Within rev-vdW-DF2, Ti(N(CH3)2)2(NH3)Cl adsorbed on N/Ti-terminated TiN(100) is found to have a total net Bader charge summed over the adsorbate atoms of -0.34 e, a ΔΦ (after minus before adsorption) at one adsorbate per 1.07 nm² of -0.69 eV and a maximum harmonic vibrational wavenumber of the adsorbate of 3465 cm⁻¹. Within PBE0-D3(BJ)/SMD//B3LYP-D4 with no outer waters, the aqueous conversion of [Pt(C3H2O4)(H2O)2] (square planar, singlet, ligand bound by 2 carboxyl O) to [Pt(C3H3O4)(OH)(H2O)2] (square planar, singlet, ligand bound by 1 carboxyl O, protonated at carboxyl O) (balanced by liquid water; ligand, in any protonation state: malonate) (remark: not checked against measurements; a structure keeps a stray imaginary mode) is found to have a standard Gibbs energy difference (products − reactants) at 25 °C of 27.7 kJ mol⁻¹. Within LDA, polar orthorhombic (Pca21) HfO2 ((001) film at -1% biaxial strain, single domain, axis 1 the long one and 3 along the polarization as counted from fluorite) (remark: not checked against measurements) is found to have a C44 of 98 GPa, a C55 of 108 GPa and a C66 of 154 GPa. Within B3LYP-D4/C-PCM with no outer waters, the [ZrF2(H2O)6]2+ cation in aqueous media (dodecahedral, singlet) is found to have an O–H bond length for the most positively charged H of 0.972 Å, a zero-point energy (ZPE) of 404.5 kJ mol⁻¹ and a CN(Zr) of 8. Within r2SCAN on r2SCAN+rVV10 geometries, a C atom (bonded to 3 H and C; one of 2 alike) of intact adsorbed acetone on clean NiAl(110) surface (coverage 1.08 per nm²) is found to have a ground-state partial charge on C from Bader analysis of 0.01 e, a final-state partial charge on C from Bader analysis, including the charge of the core hole of -1.11 e and a screening electrons gained by the adsorbate with the core hole (Bader count, which overstates charge transfer) of 0.50. Within r2SCAN, migration of the O interstitial in tetragonal titanium trialuminide (I4/mmm) (at the highest saddle for diffusion within the (001) plane, O next to 3 Al and 1 Ti) is found to have a lower O vibrational frequency ħω normal to the jump path in a rigid host lattice of 54 meV and a higher O vibrational frequency ħω normal to the jump path in a rigid host lattice of 82 meV. A Ga atom (bonded to 4 O at 1.80 to 1.93 Å) (the higher in coupling of 2 such) in amorphous Ga-Zn oxide (Ga:Zn = 2:1) (defect-free, quenched sample 2) was studied in r2SCAN with semicore states (remark: such values missed their lab check; a learned potential made the glass), where its nuclear quadrupole coupling constant C_Q of ⁷¹Ga equals 13.9 MHz. The reaction AsH3(g) + CH3* → AsH2* + CH4(g) (exchange with a surface group; the molecule's H atom bonds to the surface group's C atom, and the rest of the molecule stays on the surface) at a surface Ga atom on otherwise clean GaAs(111)A-2×2 (a neighbouring As bears H, 1.66 nm² cell) was studied in transition-state theory on rev-vdW-DF2//r2SCAN+rVV10 (remark: not checked against measurements), where its log10 of the gas-surface reaction rate in s⁻¹ per free site at a reactant gas pressure of 1 Torr and 400 °C equals -2.8, its log10 of the gas-surface reaction rate in s⁻¹ per free site at a reactant gas pressure of 1 Torr and 550 °C equals -1.9, its log10 of the gas-surface reaction rate in s⁻¹ per free site at a reactant gas pressure of 1 Torr and 700 °C equals -1.2, its log10 of the rate constant in s⁻¹ from the adsorbed state at 400 °C equals 4.7, its log10 of the rate constant in s⁻¹ from the adsorbed state at 550 °C equals 6.0 and its log10 of the rate constant in s⁻¹ from the adsorbed state at 700 °C equals 6.9. one cobalt atom adsorbed on the bare (001) face of β-phase Mo2N was studied in rev-vdW-DF2 (remark: the same calculation in r2SCAN+rVV10 missed its lab check on barriers), where its hopping barrier along the easiest diffusion direction equals 0.930 eV. An ordered monolayer of the carboxylic acid C12H24O2 (R-COOH → RCOO* + ½ H2, R = undecyl) on pristine Cu(111) (4.55 molecules per nm², 1 per cell) was studied in rev-vdW-DF2, where its number of gauche defects in the tails equals 0 per cell, its average number of molecule–surface bonds equals 2 per molecule and its avg. bond length, adsorbate O to substrate Cu equals 1.99 Å. missing O atom near the interface of amorphous HfO2 with amorphous In3GaZn2O8 (0.5 Å into the amorphous In3GaZn2O8 from interface 1, total charge +1, reaction: H in the O vacancy → the vacancy + H on a nearby anion) was studied in HSE06 (remark: one path at one site in one model; the products have a lower arrangement; not checked against measurements), where its reverse energy barrier equals 1.32 eV and its reaction energy equals 0.09 eV. Within r2SCAN+rVV10, rs-AlN with 4.17 cation% Er (stress-free, one quasi-random Al46Er2N48 cell) is found to have a mean atomic charge of Al from Bader analysis of 2.54 e, a mean atomic charge of Er from Bader analysis of 1.90 e and a mean atomic charge of N from Bader analysis of -2.51 e.